Simulation summary

Task: estimate the DFT-PBEsol result for MAX-phase Ti2GaC.
Answer: calculated band gap 0.00 eV